Sn₄Ag₂Y₃ (C2/m) by r2SCAN meta-GGA → real part of the dielectric function at 633 nm 5.6, dielectric loss factor ε″ at 633 nm wavelength 22
MgNbPd6 (P4/mmm) by r2SCAN meta-GGA → real part of the dielectric function at 633 nm 2.5, dielectric loss factor ε″ at 633 nm wavelength 39
InZnRhZr (F4̄3m) by r2SCAN meta-GGA → real part of the dielectric function at 633 nm 6.0, dielectric loss factor ε″ at 633 nm wavelength 17
Bi₄La₅As (I4/mmm) by r²SCAN+rVV10 → real part of the dielectric function at 633 nm 9.3, dielectric loss factor ε″ at 633 nm wavelength 9.1